First-principles data

compound; space group; system; method; lowest optical phonon at the zone centre (negative if imaginary) [cm⁻¹]
LaPt2Y; Amm2, no. 38; (001) in-plane biaxial strain of +1.6%, no out-of-plane cell relaxation; MACE-MPA-0 (machine-learned potential); 59.51